| Formula | Symmetry | Case | Method | Remark | Result | observed |
|---|---|---|---|---|---|---|
| Al2Mo2Ti | P4/mbm, tetragonal | - | SevenNet-0 (machine-learned potential) | doubtful: it relaxed to a cell whose proportions differ from the given one's by over 8%; without LO-TO splitting | maximum zone-center phonon frequency (no LO-TO splitting) 445 cm⁻¹ | - |
| CsRu2AsP | Cmcm | - | optB88-vdW | doubtful: it includes the strain energy of another functional's geometry | formation energy referenced to the I4/mmm phases of CsRu2As2 and CsRu2P2 -1.319 meV/atom | - |
| BCaNPd | P4/nmm, tetragonal | Ba dopant on a Ca site, 1/16 substitution | rVV10 | doubtful: it includes the strain energy of another functional's geometry | energy of substitution 1.04 eV | - |
| rinneite Cl6FeK3Na | - | Cs dopant on a K site, 1/12 substitution | sX-LDA | - | cell spin magnetic moment 16 Bohr magnetons; largest on-site spin moment 3.809 Bohr magnetons | - |
| La2NiSn4 | Amm2, orthorhombic | (110)-oriented surface, film 4.8 angstroms in thickness | HSE06 | doubtful: it includes the strain energy of another functional's geometry | surface formation energy 0.98 J/m2 | - |
| AuNiSb | F-43m, cubic | (110)-oriented surface, film 6.4 angstroms in thickness | r2SCAN | - | calculated band gap Eg 0.00 eV | - |
| Au4BiSbSr4 | P4/m, tetragonal | - | LDA | - | D(E) averaged from about 0.4 eV below to about 0.4 eV above EF 0.491 states/eV per atom; formation energy referenced to the P4/mbm phases of Sr2Au2Bi and Sr2Au2Sb 2.635 meV/atom | - |
| CuPd2Sn | P4/mmm, tetragonal | neutral Sn vacancy defect, 32-atom supercell | r²SCAN+D3(BJ) | - | D(E) averaged from about 0.4 eV below to about 0.4 eV above EF 0.367 states/eV per atom | - |
| Ag2Cu2O6Te | C2/m, monoclinic | (010)-oriented surface, film 13.2 angstroms in thickness | HSEsol | not the ground state | calculated band gap Eg 1.89 eV | - |
| AlInSe3 | - | neutral Se vacancy defect (next to 1 Al) in a sheet, 45-atom supercell | HSE06 | - | calculated widest gap in the density of states around EF 2.114 eV; calculated E_gap (HOMO-LUMO) 2.114 eV | - |
| GaAl2N2As | P1 | neutral Cu interstitial, 24-atom cell, from the pure elements | r²SCAN+SOC | doubtful: it includes the strain energy of another functional's geometry | formation energy E_f 2.30 eV | - |
| CsCl-type RhSm | - | - | PBEsol | - | incompressibility 96 GPa | - |
| AgRuSc4 | P4/mmm, tetragonal | neutral Ag-on-Sc antisite (next to 4 Ag and 9 Sc), 24-atom supercell | HISS | - | D(E) averaged from about 0.4 eV below to about 0.4 eV above EF 0.497 states/eV per atom | - |
| Ba4Br2C2ClIN4 | P1, triclinic | - | r2SCAN | - | electron effective mass m* 0.50 m_e | - |
| MnFe2Co3Ni6 | P2/m | Mo substituting for Fe, 1 in 4 | PBEsol | - | energy of substitution 0.08 eV | - |
| CaPtSi | P2_13, cubic | - | r2SCAN | - | D(E) averaged from about 0.4 eV below to about 0.4 eV above EF 0.274 states/eV per atom | - |
| Ni4PdSc5 | P4/mmm, tetragonal | (110)-oriented surface, film 4.5 angstroms in thickness | PBEsol | - | D(E) averaged from about 0.2 eV below to about 0.2 eV above EF 0.793 states/eV per atom | - |
| La2Pt2Y | P4/mbm, tetragonal | neutral interstitial La, 30-atom simulation cell, with respect to the elemental phases | vdW-DF-C09 | doubtful: it includes the strain energy of another functional's geometry | formation energy E_f 2.61 eV | - |
| HgMg3Te6Zn2 | P3m1, trigonal | Ag dopant on a Hg site, 1/4 substitution | r2SCAN | doubtful: the moment doesn't fit the electron count, so bands are partly filled on this k-mesh | cell spin magnetic moment 0.556 Bohr magnetons; largest on-site spin moment 0.090 Bohr magnetons | - |
| Ir3Si | I4/mcm, tetragonal | Hf dopant on an Ir site (13-fold site), 1/24 substitution | r²SCAN+SOC | - | D(E) averaged from about 0.4 eV below to about 0.4 eV above EF 0.530 states/eV per atom | - |
| ZrW2MoS8 | Cm | neutral Li interstitial, 24-atom cell | r²SCAN+SOC | doubtful: the cells may differ in a second way, such as a distortion that only some of them made, so their differences needn't come from the stated change | D(E) averaged from about 0.4 eV below to about 0.4 eV above EF 0.206 states/eV per atom | - |
| Sr2IrZn | R3m | - | BLYP | - | D(E) averaged from about 0.4 eV below to about 0.4 eV above EF 0.537 states/eV per atom | - |
| GeHgK2Se4 | I-42m, tetragonal | (100)-oriented surface, film 15.9 angstroms in thickness | HISS | - | calculated band gap Eg 2.90 eV | - |
| Ag3Mg2O6Pt | C2/m, monoclinic | - | PBEsol | - | incompressibility 126 GPa | - |
| Pb2HfRuO6 | I4/m | (100) surface, 8.5 Å film | PBEsol | - | D(E) averaged from about 0.2 eV below to about 0.2 eV above EF 0.271 states/eV per atom; DOS spin polarization near EF -54.46 %; largest on-site spin moment 1.073 Bohr magnetons | - |
| SSe3TeZn5 | R3m, rhombohedral | (11-20)-oriented surface, film 6.0 angstroms in thickness | HSE06 | - | surface formation energy 0.34 J/m2 | - |
| CdCl2Sb2Te4Zn | C2/m, monoclinic | - | HSE06 | - | calculated band gap Eg 1.41 eV | - |
| As3MgSbSr4Zn | Cm, monoclinic | - | MACE-MPA-0+D3(BJ) (machine-learned potential) | - | E_f -0.97 eV/atom | - |
| Ca2Ge3Pd4Zn | P-4m2, tetragonal | Ag dopant on a Pd site (site 1 of 3), 1/16 substitution | rev-vdW-DF2 | doubtful: it includes the strain energy of another functional's geometry | energy of substitution 1.05 eV | - |
| gallium fluoride (GaF3) | Cmcm, orthorhombic | neutral F vacancy defect (site 2 of 4), 24-atom supercell | DD-r²SCANH | - | calculated widest gap in the density of states around EF 6.477 eV; calculated E_gap (HOMO-LUMO) 3.921 eV; cell spin magnetic moment 1 Bohr magnetons; largest on-site spin moment 0.169 Bohr magnetons | undoped GaF3 (rhombohedral, R-3c): band gap 9.6 eV |
| Ga2SSe | - | Bi dopant on a Se site in a sheet, 1/8 substitution | MS0 | doubtful: the moment doesn't fit the electron count, so bands are partly filled on this k-mesh | calculated widest gap in the density of states around EF 1.666 eV; calculated E_gap (HOMO-LUMO) 0.000 eV | - |
| CuHf6Zn5 | C2/m, monoclinic | neutral Zn vacancy defect (site 3 of 3), 24-atom simulation cell, with respect to the elemental phases | SevenNet-0 (machine-learned potential) | - | formation energy E_f 1.65 eV | - |